{"formula": "LaOSe", "sg": "Cmce, orthorhombic", "xc": "r²SCAN with independent particles and HSE06's gap, at 589 nm", "double refraction at 589 nm (if that is longer than the direct-gap wavelength)": 0.672, "index of refraction at λ = 589 nm (if hν is below the direct bandgap)": 2.80}
{"formula": "ordered Mg0.75Zn0.25S", "sg": "P-43m, cubic", "xc": "r²SCAN with independent particles and HSE06's gap, at 589 nm", "double refraction at 589 nm (if that is longer than the direct-gap wavelength)": 0.000, "index of refraction at λ = 589 nm (if hν is below the direct bandgap)": 2.10}
{"formula": "ScO2", "sg": "C2/m, monoclinic", "xc": "r²SCAN with independent particles and HSE06's gap, at 589 nm", "double refraction at 589 nm (if that is longer than the direct-gap wavelength)": 0.183, "index of refraction at λ = 589 nm (if hν is below the direct bandgap)": 2.05}
{"formula": "PaTaO5", "sg": "C2/c, monoclinic", "xc": "r²SCAN with independent particles and HSE06's gap, at 589 nm", "double refraction at 589 nm (if that is longer than the direct-gap wavelength)": 0.134, "index of refraction at λ = 589 nm (if hν is below the direct bandgap)": 2.16}
{"formula": "La7Nb3W4O30", "sg": "P-1", "xc": "r²SCAN with independent particles and HSE06's gap, at 589 nm", "double refraction at 589 nm (if that is longer than the direct-gap wavelength)": 0.149, "index of refraction at λ = 589 nm (if hν is below the direct bandgap)": 2.21}
{"formula": "CdTi(BO3)2", "sg": "R-3, rhombohedral", "xc": "r²SCAN with independent particles and HSE06's gap, at 589 nm", "double refraction at 589 nm (if that is longer than the direct-gap wavelength)": 0.106, "index of refraction at λ = 589 nm (if hν is below the direct bandgap)": 2.02}
{"formula": "InSiS3", "sg": "P1, triclinic", "xc": "r²SCAN+rVV10 with independent particles and HSE06's gap, at 589 nm", "double refraction at 589 nm (if that is longer than the direct-gap wavelength)": 0.073, "index of refraction at λ = 589 nm (if hν is below the direct bandgap)": 2.54}
{"formula": "ordered MgTe0.75Se0.25", "sg": "P-4m2, tetragonal", "xc": "r²SCAN+rVV10 with independent particles and HSE06's gap, at 589 nm", "double refraction at 589 nm (if that is longer than the direct-gap wavelength)": 0.015, "index of refraction at λ = 589 nm (if hν is below the direct bandgap)": 2.36}